According to r²SCAN+rVV10, ScHTeSe [Cmc21] has a calculated smallest direct gap of 0.972 eV.